Simulation summary

compound	symmetry	method	result
C20H28N2O4	P-1, No. 2	r²SCAN+rVV10	stiffness coefficient c44 12.4 GPa; stiffness coefficient c55 5.8 GPa; stiffness coefficient c66 11.2 GPa; stiffness coefficient c14 -2.7 GPa; stiffness coefficient c15 3.9 GPa; stiffness coefficient c16 -1.8 GPa
CaNi2Si	Pmmn	r2SCAN meta-GGA	stiffness coefficient c44 20.6 GPa; stiffness coefficient c55 14.7 GPa; stiffness coefficient c66 70.5 GPa